{"formula": "wurtzite GaN", "sg": "P63mc", "case": "Pb on Ga's site, charge +1", "xc": "r2SCAN", "remark": "such values missed their lab check, which had only other elements", "initial-state Ga 2p binding-energy shift from the perfect crystal (one atom 3.2 Å from the defect's centre) [eV]": 0.44, "initial-state Ga 2p binding-energy shift from the perfect crystal (mean over 10 atoms 3.3 Å from the defect's centre) [eV]": 0.44}